First-principles data

r²SCAN gives interstitial H in zinc-blende GaAs in F-43m (charge -1, C3v symmetry) a bond length H-Ga (at the defect, 64-site cell, one k-point) of 1.653 Å and a net spin moment of 0 μB.